DFT results

A C atom (bonded to 3 H and C) of intact adsorbed BuSH on bare, unpassivated (100) TiN (adsorbed at a surface density of 0.86 × 10¹⁴ per cm²) was studied in RPBE ΔSCF on r2SCAN+rVV10 geometries (remark: not checked against measurements; the hole is probably overscreened in this small cell), where its core-level C 1s binding-energy shift (relative to C bonded to 3 H and C in gaseous BuSH, after adding the adsorbate-free surface's work function) equals -1.82 eV.
one K atom on free-standing monolayer 1H-NbS2 with two S vacancies, one in each face and as close as they can be was studied in rev-vdW-DF2 (remark: not checked against measurements), where its activation energy for penetration of the sheet from the site where it lands equals 4.02 eV.
PdSi(010) (MnP prototype) with randomly placed, subsequently annealed O atoms at an areal density of 14.6 per nm² (average of 2 samples, 137 Å² surface supercell) was studied in LAK + Boltzmann transport (remark: the same calculation in r2SCAN missed its lab check on pure metals), where its 1 − p, with p the Fuchs specularity parameter (0 for specular reflection) equals 0.835, its Δρ·d per surface, thick-film limit, averaged over current directions equals 18.91 μΩ cm nm, its thickness-normalised excess resistivity Δρ·d for one surface of a thick film, current in the [100] direction equals 13.60 μΩ cm nm and its thickness-normalised excess resistivity Δρ·d for one surface of a thick film, current in the [001] direction equals 24.23 μΩ cm nm.
cation-deficient wurtzite Al₀.₇₅Sc₀.₂₅N with 2.08% of cation sites vacant to compensate O on 6.25% of anion sites ((0001) film, ε_xx = ε_yy = -3%, single SQS cell (Al₃₅Sc₁₂N₄₅O₃), single ferroelectric domain) was studied in DFT-LDA (remark: the same calculation in r2SCAN+rVV10 missed its lab check), where its d33,eff of a clamped film along the film normal equals 4.71 pm/V.
the F dopant at the O site of amorphous In-Zn-O with cation ratio In:Zn = 1:2 (Zn–O bond distances of 1.86, 1.90 and 1.90 Å at this oxygen site before the defect is introduced) was studied in HSE06 (relaxed in HSE06) (remark: a learned potential made the glass; not checked against measurements; one site in one model), where its E_c − ε(+1/-1) equals -1.15 eV.
Tetrakis(dimethylamido)hafnium adsorbed on a full inhibitor layer of trimethoxy(propyl)silane (bound by Si(nPr)(OMe)3 + H* → SiC5H13O2* + CH4O; 2.3 per nm²), less one molecule per cell, on hydroxylated m-ZrO₂(1̄11) with 4.5 bridging OH/nm² (1.33 nm² of surface per supercell) was studied in transition-state theory on rev-vdW-DF2//r2SCAN+rVV10 (remark: not checked against measurements; with estimated vibrations), where its Arrhenius activation energy for molecular desorption (250 °C) equals 1.54 eV, its log10 of the molecular desorption rate constant in s⁻¹ at 150 °C equals 6.8, its log10 of the molecular desorption rate constant in s⁻¹ at 250 °C equals 10.3 and its log10 of the molecular desorption rate constant in s⁻¹ at 350 °C equals 12.7.
Within a collision-limit estimate on PBE0-D3(BJ), the gas-phase reaction MgCp(SH) → MgCp + SH (remark: not checked against measurements) is found to have a log10 of an upper bound on the high-pressure rate constant in s⁻¹ at 200 °C of -22.1, a log10 of an upper bound on the high-pressure rate constant in s⁻¹ at 300 °C of -15.4 and a log10 of an upper bound on the high-pressure rate constant in s⁻¹ at 400 °C of -10.7.
single Nb atom on free-standing monolayer 1H-MoS₂ with a V_MoS3 vacancy complex (one Mo and three neighbouring S, cut from the upper face) (at the top of the penetration barrier) was studied in r2SCAN+rVV10, where its h above the central plane of the sheet equals -1.32 Å, its atoms-in-molecules (AIM) charge on Nb equals 1.33 e, its Hirshfeld moment on Nb equals 0.09 Bohr magnetons, its total spin moment M_tot equals 1 Bohr magnetons, its shortest Nb–S interatomic distance equals 2.38 Å and its shortest Nb–Mo interatomic distance equals 2.54 Å.
Within HSE06 on r2SCAN geometries, an O atom (bonded to 2 Ga and 2 Zn; 3.71 Å from the defect) at interstitial H (charge -1; as a hydroxyl; nearest metals Ga at 2.4 Å, In at 2.5 Å, In at 2.6 Å, In at 2.8 Å and Ga at 3.0 Å) in amorphous InGaZnO4 of low density (4.75 g/cm³) (remark: such values missed their lab check; a learned potential made the glass; it may ionize in a larger cell; metals trap two of the electrons, and in HSE06 such forms are almost never as stable as charge +1) is found to have a ¹⁷O quadrupole coupling C_Q (eQV_zz/h) of -3.01 MHz.
The Ga–H complex (Ga_Si–Hᵢ) in alpha-quartz SiO₂ (charge +1, spin 1/2, about C1 symmetry, nucleus: H with 1 O at 0.98 Å, part of the defect, 3.49 Å from the atom with the most spin) was studied in DD-PBE0 on HSE06 geometries (remark: HSE06, which gave the structure, may spread the hole too far), where its A_iso(¹H) equals 0.09 MHz, its T(¹H) (A∥ = A_iso + 2T) equals 1.56 MHz and its Voronoi spin population of the atom equals 0.000 electrons.
C incorporated on the W sublattice in 2H-WSe₂ (growth conditions chosen to minimise the dopant's formation energy, chemical potentials of 0 eV (C) and -1.83 eV (W) referenced to the elements) was studied in r2SCAN+rVV10 with HSE06 band edges (remark: the defect may not keep this charge in a larger cell; an unsure finite-size correction; not checked against measurements), where its defect formation energy at the valence band maximum (q = -4) equals 10.95 eV.
the gas-phase oxidative addition MoCp2 + SiH2Cl2 → Mo(SiH2Cl)Cp2Cl was studied in r2SCAN-D4//ωB97X-D3(BJ) (remark: the same calculation in ωB97M-V missed its lab check on activation energies), where its activation enthalpy ΔH‡ at 298 K for the triplet pathway from isolated reactants equals -17.1 kJ mol⁻¹.
a C dangling bond (backed by three Si, a C adatom on the hollow site) near the interface of SiO2 on the polar faces of 4H-SiC (model 3) (0.4 Å into the amorphous SiO2 from interface 1, the Si face, (0001), of 4H-SiC against SiO2, Fermi level at the VBM of 4H-SiC, against H2 molecules) was studied in HSE06 hybrid DFT (remark: one site in one model; not checked against measurements), where its defect formation energy at charge +1, measured from the H-passivated configuration of the site equals 2.30 eV, its defect formation energy at charge 0, measured from the H-passivated configuration of the site equals 2.46 eV and its defect formation energy at charge -1, measured from the H-passivated configuration of the site equals 4.59 eV.
Within RPBE on r2SCAN geometries, Au incorporated on the N sublattice in tetragonal Mo2 N1 (#141) (remark: not checked against measurements; the host's order may not be its lowest; the perfect host can distort, which makes this less sure; the ideal crystal is unstable in this method) is found to have an Au impurity formation energy, referenced to bulk Au and N₂ of 6.38 eV.
Within GGA-PBEsol, self-diffusion in pure bulk molybdenum (remark: the same calculation in r2SCAN missed its lab check) is found to have a migration barrier of the Mo vacancy of 1.25 eV and a migration barrier of the Mo self-interstitial of 0.05 eV.
Within GGA-PBEsol, ZnO in the NaCl (B1) structure containing 50% cadmium on the metal sites (no applied stress, one SQS realization with cell contents Zn₂₄Cd₂₄O₄₈) (remark: not checked against measurements; an electronic state is unsure) is found to have a unit-cell edge length a of 4.509 Å.
a silicon dangling bond back-bonded to three silicon atoms near the interface of HfO₂ with Si(001) (0.7 Å into the Si from interface 2, the lower (001) face of Si against HfO2, total charge 0, reaction: Si• + HCl → Si-Cl + H) was studied in RPBE (remark: one path at one site in one model; the released atom ends up bonded, not free; the products have a lower arrangement; not checked against measurements), where its final-state energy, E_FS, with the bare neutral dangling bond and HCl in the gas phase as the energy zero equals -0.05 eV.
Within ωB97M-V//ωB97X-D3(BJ), gaseous Mo(N(CH3)2)Cl4 is found to have a 2S+1 (ground state) of 2.
A Hf atom (in C6H18HfN3; bonded to 3 N, and to 3 Ru of the surface) of the adsorbed product of the step Hf(NMe2)4 → Hf(NMe2)3* + NMe2* on pristine Ru(0001) (adsorbed at a surface density of 0.99 × 10¹⁴ per cm²) was studied in r2SCAN+rVV10 (remark: the product may have lower forms), where its minimum bond distance r_min(Hf–N) equals 2.05 Å, its d_max(Hf–N) equals 2.13 Å, its shortest Hf–Ru bond length to the surface equals 2.61 Å, its length of the longest bond from hafnium to surface ruthenium equals 2.87 Å and its vertical position with respect to the top non-H surface atom prior to adsorption equals 2.3 Å.
Within PBEsol ΔSCF on r2SCAN+rVV10 geometries, a C atom (bonded to 3 H, and to Ir of the surface) of intact adsorbed CH3 on pristine Ir(111) (adsorbed at a surface density of 0.98 × 10¹⁴ per cm²) is found to have a C 1s core-level binding energy (CLBE, Fermi-level reference, aligned to one measured peak) of 282.65 eV.
Within unimolecular rate theory on PBE0-D3(BJ), gaseous MoO2Cl2 (10 Pa in 100 Pa of N2) (remark: the same calculation in ωB97M-V missed its lab check on main-group rates) is found to have a log10 of an upper bound on the total one-step unimolecular decomposition rate in s⁻¹ at 100 °C of -40.6, a log10 of an upper bound on the total one-step unimolecular decomposition rate in s⁻¹ at 200 °C of -28.8, a log10 of an upper bound on the total one-step unimolecular decomposition rate in s⁻¹ at 300 °C of -21.3 and a log10 of an upper bound on the total one-step unimolecular decomposition rate in s⁻¹ at 400 °C of -16.1.
Within a collision-limit estimate on r2SCAN-D4//PBE0-D3(BJ), the gas-phase reaction PMe2(NHMe) → PMe2 + NHMe (remark: not checked against measurements) is found to have a log10 of an upper bound on the high-pressure rate constant in s⁻¹ at 200 °C of -12.2, a log10 of an upper bound on the high-pressure rate constant in s⁻¹ at 300 °C of -6.7 and a log10 of an upper bound on the high-pressure rate constant in s⁻¹ at 400 °C of -2.9.
the deprotonation of [RuF(OH)₃(H₂O)₂] to [RuF(OH)₄(H₂O)]⁻ and H⁺ in aqueous solution was studied in r2SCAN-D4/SMD//B3LYP-D4 with no outer waters and a literature proton hydration energy (remark: the same calculation in ωB97M-V/SMD missed its lab check; the method's mean absolute error on like measurements is 4.0 log units), where its ionisation constant pKa at 25 °C equals 6.8.
Within DFT-LDA, wurtzite AlN with compensating vacancies on 2.08% of the cation sites and compensating vacancies on 2.08% of the N sites (stress-free, Al47N47 cell, single domain) is found to have a 33 component of the piezoelectric stress tensor e of 1.68 C m⁻², a 31 component of the piezoelectric stress tensor e of -0.65 C m⁻², a 15 component of the piezoelectric stress tensor e of -0.34 C m⁻² and an effective e31 of a clamped film of -1.20 C m⁻².